At the r2SCAN-D4//PBE0-D3(BJ) level, the gas-phase reaction MoOBr3 → MoBr3 + O (remark: not checked against measurements) shows a bond-breaking enthalpy at 298 K of 617.3 kJ mol⁻¹.

At the PBE0-D3(BJ) level, the gas-phase reaction CaF2 → CaF + F (remark: not checked against measurements) shows a bond-breaking enthalpy at 298 K of 568.5 kJ mol⁻¹ and a reaction entropy at 298 K and 1 bar of 114 J/(mol K).

According to r2SCAN-D4//PBE0-D3(BJ), the gas-phase reaction B(vinyl)3 → B(vinyl)2 + vinyl (remark: not checked against measurements) has a bond-breaking enthalpy at 298 K of 397.7 kJ mol⁻¹.

According to PBE0-D3(BJ), the gas-phase reaction GaF3(C2H4) → GaF3 + C2H4 (remark: this method missed its lab check) has a bond-breaking enthalpy at 298 K of 67.6 kJ mol⁻¹ and a reaction entropy at 298 K and 1 bar of 124 J/(mol K).

According to PBE0-D3(BJ), the gas-phase reaction AlMe(NMe2)2 → AlMe(NMe2) + NMe2 (remark: not checked against measurements) has a bond-breaking enthalpy at 298 K of 359.5 kJ mol⁻¹ and a reaction entropy at 298 K and 1 bar of 186 J/(mol K).

At the r2SCAN-D4//PBE0-D3(BJ) level, the gas-phase reaction BCl2(OiPr) → BCl2 + OiPr (remark: not checked against measurements) shows a bond-breaking enthalpy at 298 K of 538.5 kJ mol⁻¹.

At the PBE0-D3(BJ) level, the gas-phase reaction B(SiH3)Cl2 → BCl2 + SiH3 (remark: not checked against measurements) shows a bond-breaking enthalpy at 298 K of 345.6 kJ mol⁻¹ and a reaction entropy at 298 K and 1 bar of 145 J/(mol K).

At the ωB97M-V//PBE0-D3(BJ) level, the gas-phase reaction Si(NMe2)3(iPr-amd) → Si(NMe2)3 + iPr-amd (iPr-amd: N,N'-diisopropylacetamidinato) (remark: not checked against measurements) shows a bond-breaking enthalpy at 298 K of 415.6 kJ mol⁻¹, a reaction Gibbs free energy at 298 K and 1 bar of 342 kJ mol⁻¹, a reaction Gibbs free energy at 500 K and 1 bar of 292 kJ mol⁻¹ and a reaction Gibbs free energy at 700 K and 1 bar of 242 kJ mol⁻¹.

At the CCSD(T)//PBE0-D3(BJ) level, the gas-phase reaction YCp3(OH2) → YCp3 + H2O (remark: not checked against measurements) shows a bond-breaking enthalpy at 298 K of 50.1 kJ mol⁻¹.

At the ωB97M(2)//PBE0-D3(BJ) level, the gas-phase reaction RhCl(PF3)2 → RhCl(PF3) + PF3 (remark: not checked against measurements; spin-orbit coupling is treated only roughly; a ground state's spin is unsure) shows a bond-breaking enthalpy at 298 K of 221.7 kJ mol⁻¹.

At the ωB97M-V//PBE0-D3(BJ) level, the gas-phase reaction BF(OH)2 → B(OH)2 + F (remark: not checked against measurements) shows a bond-breaking enthalpy at 298 K of 705.2 kJ mol⁻¹, a reaction Gibbs free energy at 298 K and 1 bar of 665 kJ mol⁻¹, a reaction Gibbs free energy at 500 K and 1 bar of 636 kJ mol⁻¹ and a reaction Gibbs free energy at 700 K and 1 bar of 608 kJ mol⁻¹.

At the PBE0-D3(BJ) level, the gas-phase reaction Lu(OiPr)3 → Lu(OiPr)2 + OiPr (remark: not checked against measurements) shows a bond-breaking enthalpy at 298 K of 426.7 kJ mol⁻¹ and a reaction entropy at 298 K and 1 bar of 159 J/(mol K).

At the ωB97M(2)//PBE0-D3(BJ) level, the gas-phase reaction TaO(OH)3 → TaO(OH)2 + OH (remark: not checked against measurements) shows a bond-breaking enthalpy at 298 K of 528.9 kJ mol⁻¹.

According to ωB97M(2)//PBE0-D3(BJ), the gas-phase reaction SiMe3(NHiPr) → SiMe3 + NHiPr (remark: not checked against measurements) has a bond-breaking enthalpy at 298 K of 435.5 kJ mol⁻¹.

According to PBE0-D3(BJ), the gas-phase reaction Cu(dmamp)2 → Cu(dmamp) + dmamp (dmamp: 1-dimethylamino-2-methyl-2-propoxo) (remark: not checked against measurements) has a bond-breaking enthalpy at 298 K of 349.9 kJ mol⁻¹ and a reaction entropy at 298 K and 1 bar of 230 J/(mol K).

According to ωB97M(2)//PBE0-D3(BJ), the gas-phase reaction NCl3 → NCl2 + Cl (remark: not checked against measurements) has a bond-breaking enthalpy at 298 K of 146.4 kJ mol⁻¹.

At the ωB97M(2)//PBE0-D3(BJ) level, the gas-phase reaction GaEt3(CO) → GaEt3 + CO (remark: this method missed its lab check) shows a bond-breaking enthalpy at 298 K of 19.7 kJ mol⁻¹.

According to CCSD(T)//PBE0-D3(BJ), the gas-phase reaction AuBr → Au + Br (remark: not checked against measurements) has a bond-breaking enthalpy at 298 K of 251.3 kJ mol⁻¹.

According to r2SCAN-D4//PBE0-D3(BJ), the gas-phase reaction TeMe(NEt2) → TeMe + NEt2 (remark: not checked against measurements; spin-orbit coupling is treated only roughly) has a bond-breaking enthalpy at 298 K of 142.0 kJ mol⁻¹.

At the PBE0-D3(BJ) level, the gas-phase reaction SbH2(NCO) → SbH2 + NCO (remark: not checked against measurements) shows a bond-breaking enthalpy at 298 K of 309.0 kJ mol⁻¹ and a reaction entropy at 298 K and 1 bar of 147 J/(mol K).

At the r2SCAN-D4//PBE0-D3(BJ) level, the gas-phase reaction Hf(NH2)2(NMe2)2 → Hf(NH2)2(NMe2) + NMe2 (remark: not checked against measurements) shows a bond-breaking enthalpy at 298 K of 359.6 kJ mol⁻¹.

According to r2SCAN-D4//PBE0-D3(BJ), the gas-phase reaction LaCl3(thf) → LaCl3 + THF (thf: tetrahydrofuran) (remark: not checked against measurements) has a bond-breaking enthalpy at 298 K of 120.1 kJ mol⁻¹.

At the PBE0-D3(BJ) level, the gas-phase reaction AlCl2(SH) → AlCl2 + SH (remark: not checked against measurements) shows a bond-breaking enthalpy at 298 K of 379.6 kJ mol⁻¹ and a reaction entropy at 298 K and 1 bar of 147 J/(mol K).

According to PBE0-D3(BJ), the gas-phase reaction Mo(CO)5(CNMe) → Mo(CO)5 + CNMe (CNMe: methyl isocyanide) (remark: this method missed its lab check) has a bond-breaking enthalpy at 298 K of 186.9 kJ mol⁻¹ and a reaction entropy at 298 K and 1 bar of 155 J/(mol K).

According to r2SCAN-D4//PBE0-D3(BJ), the gas-phase reaction ZnEt2(py) → ZnEt2 + pyridine (py: pyridine) (remark: not checked against measurements) has a bond-breaking enthalpy at 298 K of 42.0 kJ mol⁻¹.

According to ωB97M(2)//PBE0-D3(BJ), the gas-phase reaction InMe2(OCH2CF3) → InMe2 + OCH2CF3 (remark: not checked against measurements) has a bond-breaking enthalpy at 298 K of 368.0 kJ mol⁻¹.

According to CCSD(T)//PBE0-D3(BJ), the gas-phase reaction GaF3(AsH3) → GaF3 + AsH3 has a bond-breaking enthalpy at 298 K of 68.6 kJ mol⁻¹.

According to r2SCAN-D4//PBE0-D3(BJ), the gas-phase reaction VI2 → VI + I has a bond-breaking enthalpy at 298 K of 316.7 kJ mol⁻¹.

According to ωB97M-V//PBE0-D3(BJ), the gas-phase reaction W(O)Me4 → W(O)Me3 + Me has a bond-breaking enthalpy at 298 K of 188.8 kJ mol⁻¹, a reaction Gibbs free energy at 298 K and 1 bar of 134 kJ mol⁻¹, a reaction Gibbs free energy at 500 K and 1 bar of 97 kJ mol⁻¹ and a reaction Gibbs free energy at 700 K and 1 bar of 60 kJ mol⁻¹.

At the ωB97M(2)//PBE0-D3(BJ) level, the gas-phase reaction Li(triaz) → Li + triaz (triaz: 1,3-diisopropyltriazenido) (remark: not checked against measurements) shows a bond-breaking enthalpy at 298 K of 366.0 kJ mol⁻¹.

According to r2SCAN-D4//PBE0-D3(BJ), the gas-phase reaction Si(OEt)4 → Si(OEt)3 + OEt (remark: not checked against measurements) has a bond-breaking enthalpy at 298 K of 482.8 kJ mol⁻¹.

At the ωB97M-V//PBE0-D3(BJ) level, the gas-phase reaction Ta(O)Me3 → Ta(O)Me2 + Me shows a bond-breaking enthalpy at 298 K of 341.2 kJ mol⁻¹, a reaction Gibbs free energy at 298 K and 1 bar of 295 kJ mol⁻¹, a reaction Gibbs free energy at 500 K and 1 bar of 262 kJ mol⁻¹ and a reaction Gibbs free energy at 700 K and 1 bar of 228 kJ mol⁻¹.